Crystal, Space group, Case, Theory, Remark, Result
bond scission of adsorbed AlH₂Br that gives AlH₂* and Br* on molybdenum (110), -, -, optB88-vdW//rev-vdW-DF2, "the same calculation in rev-vdW-DF2 missed its lab check; only an estimate, as no saddle converged", "intrinsic activation energy of the surface step, from the adsorbed reactant 0.22 eV; energy of the activated complex relative to the reactant in the gas phase -2.83 eV"
"amorphous Si₂₈B₆P₄O₇₅ (BPSG, 3 B : 2 P : 14 Si)", -, "reaction Si-O + HF → Si-F + H-O of one molecule with one Si-O bond, mean of representative bonds, n = 3", r²SCAN+rVV10, "barely checked against measurements; the glass is a bond-switching model; probably about 0.2 eV too low, to judge by coupled cluster on molecules", energy of the activated complex relative to the free gas and the bare glass 0.91 eV; activation energy Ea from the lowest-energy pre-reaction state at the bond 1.27 eV
gas-phase dissociative electron attachment e⁻ + WF6(PMe3) → WF6⁻ + PMe3, -, -, PBE0-D3(BJ)//ωB97X-D3(BJ), not checked against measurements, thermochemical onset at 0 K -2.28 eV
adsorbed Ta(HCl)NCl₃ on ε-TaN(101̄1) (N termination), -, -, RPBE//rev-vdW-DF2, "the same calculation in rev-vdW-DF2 missed its lab check; some starts fell apart, so it may be short-lived", "formation energy relative to Ta(s), HCl(g), NH₃(g) and H₂(g) -5.30 eV"
an isolated pair of neutral Rb and Ba atoms, -, "lowest electronic state found, spin-unrestricted", scalar-relativistic r²SCAN, -, number of excess majority-spin electrons at a distance of 0.35 Å 1; number of excess majority-spin electrons at a distance of 0.4 Å 3; number of excess majority-spin electrons at a distance of 0.45 Å 1; number of excess majority-spin electrons at a distance of 0.5 Å 1; number of excess majority-spin electrons at a distance of 0.7 Å 1; number of excess majority-spin electrons at a distance of 0.8 Å 1
amorphous In-Ga oxide (In:Ga = 2:1), -, "Ga atom (with a share of the trapped electrons; neighbours O at 1.84, 1.91 and 1.95 Å; nearest metal In at 2.92 Å; 2.02 Å from the defect) at an O vacancy (charge 0; the missing O was bonded to 1 In and 2 Ga; nearest metals Ga at 2.0 Å, In at 2.1 Å, Ga at 2.3 Å, In at 2.4 Å and In at 3.2 Å)", r2SCAN meta-GGA, such values missed their lab check; a learned potential made the glass, ⁷¹Ga C_Q -14.9 MHz; quadrupole asymmetry parameter η 0.58
N occupying the oxygen site in amorphous 5:1:3 In-Ga-Zn oxide, -, "on O site, pre-defect bond distances to Ga/Zn/In = 1.79/1.88/2.10 Å", r2SCAN meta-GGA, "a learned potential made the glass; not checked against measurements, and a related check on crystals missed; a single hole may be bound too weakly; one site in one model", effective U of the defect 0.47 eV
"BaTiO₃ (perovskite, 8 f.u. cell, 3 Hf in place of Ti)", -, "one quasi-random cell, stress-free, space group Cm, pseudocubic axes a ≤ b ≤ c, single domain at 0 K and fixed strain", DFT-LDA, "the same calculation in r2SCAN+rVV10 missed its lab check; the cell is polar, so this may be a frozen ferroelectric's response", average static dielectric constant 47.7; static dielectric constant along a 52.9; εb(0) 45.2; static dielectric constant along c 45.2
monoclinic HfO₂(001) film with Ti₃AlC(001) top and bottom electrodes, -, O atom (bonded to 3 Hf at 2.05 to 2.19 Å and 1 La at 2.55 Å; bonded to the added La; 4.2 Å into the monoclinic HfO2(001) from the electrode's outer plane) at La on Hf's site (2.8 Å into the monoclinic HfO2(001) from the electrode's outer plane) in a stack, LAK ΔSCF on r²SCAN geometries, atoms' shifts narrowly missed their lab check; one small model of the interface; the stack's own moments are left out; the shift's zero is unsure by a few tenths of an eV, ΔBE(O 1s) vs. the defect-free m-HfO₂(001) mean at 3–5.5 Å from the metal -0.12 eV
"S replacing Si at the coincidence heterointerface of the tetragonal polymorph of MoSi₂, (110) face, and the Ti-terminated (111) face of TiN", -, "Γ = 1/0.71 atoms/nm², 4:9 interface supercell, twisted by 0.1°, TiN lattice strained 0.9% and 0.6%", r2SCAN meta-GGA, "not checked against measurements; an idealized interface, with no sites tried inside the TiN", energy change on moving the solute from a substitutional site in bulk MoSi₂ to the most stable segregation site -1.40 eV
gas-phase dissociative electron attachment e⁻ + GaH2Et → GaH2⁻ + C2H5, -, -, CCSD(T)//ωB97X-D3(BJ), not checked against measurements, thermochemical onset at 0 K 1.86 eV
CeO₂, #225, "CaF2-type, under pure shear stress on (111) along [112̄]", r2SCAN meta-GGA, past the first instability in r2SCAN, d_min(Ce–O) at peak stress (neighbor pairs of the unstrained lattice) 2.23 angstrom; maximum Ce–O bond length at peak stress (bonds as defined in the unstrained crystal) 2.73 angstrom; minimum O–O distance at maximum stress among atoms that are neighbors in the unstrained crystal 2.48 angstrom; maximum O-O distance at maximum stress among pairs that are neighbors at zero strain 3.00 angstrom
gas-phase ion-pair formation e⁻ + InMeF → InF⁻ + CH3⁺ + e⁻, -, -, ωB97M-V//ωB97X-D3(BJ), not checked against measurements, thermochemical onset at 0 K 10.06 eV
a 5-atom Sn cluster on α-cristobalite SiO2(101) with 4.9 single silanols per nm², -, lowest heaped or upright form, r²SCAN+rVV10, -, "closest Sn···Sn contact within the cluster 2.80 angstrom; closest contact with a surface O atom 2.97 angstrom; cluster net charge from Bader analysis 0.14 e; Hirshfeld net spin population N↑ − N↓ of the cluster 0.0 μ_B; E_adh (vs. isolated cluster at its as-adsorbed geometry, positive if bound) 0.65 eV"
single Bi atom on freestanding 1H-phase TaS₂ monolayer with two S vacancies on opposite faces at nearest sites, -, -, rev-vdW-DF2, not checked against measurements, barrier to cross the sheet from its landing position 2.07 eV
an O vacancy near the interface of amorphous Al2O3 on amorphous SiO2, -, "0.5 Å into the amorphous SiO2 from interface 1, at a site bonded to 1 Al + 1 Si", HSE06 hybrid DFT, one site in one model; this method missed its lab check, "a_iso (29Si, atom with the most spin, q = +1) -694.5 MHz"